{"compound": "ordered Hf0.5Zr0.5B", "space_group": "Amm2", "method": "LDA", "remark": "doubtful: it includes the strain energy of another functional's geometry", "energy of mixing from HfB and ZrB in the Cmcm structure [meV/atom]": 5.748}